Computed values

L10 PtFe in No. 123, (110) facet, 9.5 Å film
functional: DFT (PBEsol)
density of states within about 0.2 eV of the Fermi level: 0.874 states/eV per atom
spin polarisation near the Fermi level: -50.47 %
largest spin moment on one atom: 3.142 μB

trigonal MoHfCN in No. 156, (11-20) facet, 5.9 Å film
functional: DFT-LDA
remark: doubtful: it includes the strain energy of another functional's geometry
surface energy: 3.20 J/m2

orthorhombic Ir₂MoNbSi₂ in No. 26
functional: DFT (PBEsol)
density: 12.16 g/cm³
mean distance to the nearest neighbour: 2.443 Å
lattice constant a: 3.796 Å
lattice constant b: 7.174 Å
lattice constant c: 6.313 Å
mean distance from Nb to its 15 nearest neighbours: 2.927 Å

FeCoO4, sheet
functional: DFT-LDA
density of states within about 0.4 eV of the Fermi level: 0.719 states/eV per atom
spin polarisation near the Fermi level: -61.11 %
largest spin moment on one atom: 1.734 μB